| Crystal | Space group | Case | observed | Theory | Calculated band gap [eV] |
|---|---|---|---|---|---|
| Ag2CuPS4 | Fmm2 | - | - | HSE06 | 2.09 |
| monoclinic SnNbS2Se2 | C2/m | - | - | r2SCAN+D3(BJ) | 0.00 |
| CsMg3ZnSbAs2 | Pmm2 | - | - | TPSS | 0.80 |
| B19 PdTi | - | -0.5% strain applied along the [001] axis | - | HSE06 | 0.00 |
| alpha-YPS | - | -0.5% strain applied along the [001] axis | - | HSE06 | 6.54 |
| orthorhombic hafnium trisulphide (HfS3) | Cmcm | (010) biaxial strain, ε = -1% | unstrained HfS3 (ZrSe3 type, P21/m): optical gap 1.95 eV (diffuse reflectance spectroscopy) | optB88-vdW | 0.90 |
| AgNi2VS4 | P-42m | - | - | r2SCAN | 0.00 |
| triclinic Cd4Rb3CsO2Te4 | P1 | - | - | HSE06 | 2.32 |
| rhombohedral W-Cu compound W6Cu7 | R-3m | +3% strain applied along the [1-100] axis | - | HSE06 | 0.00 |
| Co6LiZnGa4 | I4/mmm | - | - | r2SCAN+SOC | 0.00 |
| rhombohedral Al5In2P3As4 | R3m | external pressure of 3 GPa | - | LDA | 0.67 |
| hexagonal Mo2WSe2Te4 | P-6m2 | - | - | OFR2 | 0.59 |
| monoclinic Pt-Co-Ni-Al compound Pt2CoNiAl6 | Pm | +4.5% biaxial strain parallel to (001), zero out-of-plane strain | - | r2SCAN | 0.00 |
| rhombohedral lithium titanium selenide LiTiSe2 | R-3m | - | - | HSE06 | 0.00 |
| MnAgIn2Te4 | I-42m | +3% biaxial strain in the (001) plane, other dimensions held | - | HSEsol | 0.00 |
| Ca6W2N6O | R-3 | at 3 GPa | - | DD-r2SCANH | 2.43 |
| FeOBr | P2/c | - | - | rVV10 | 0.21 |
| orthorhombic niobium tungsten chromium nitride Nb4WCr3N4 | Amm2 | -0.5% strain applied along the [100] axis | - | HSE06 | 0.00 |
| hexagonal indium aluminum carbide InAl2C | P63/mmc | - | - | r2SCAN+D4 | 0.00 |
| orthorhombic hafnium(IV) selenide (HfSe2) | Pnma | - | HfSe2 (P-3m1): band gap 1.1 eV | HSE06 | 0.81 |
| cubic Li-Pd-In compound LiPd2In | Fm-3m | - | - | HSE06 | 0.00 |
| tetragonal Ca-Mg-Pd-Al compound Ca2MgPd4Al3 | P-4m2 | - | - | HSE06 | 0.00 |
| monoclinic SrBaP2O6 | Cm | - | - | HSE06 | 1.43 |
| orthorhombic zirconium titanium nitride ZrTi2N | Cmmm | - | - | PBEsol+DMFT | 0.00 |